Calculated properties

r2SCAN0 predicts that triclinic CdAgCuGeSe<sub>2</sub>Te<sub>2</sub> [P1] (-2% uniaxial strain along [010]) has a theoretical band-gap energy of 1.44 eV.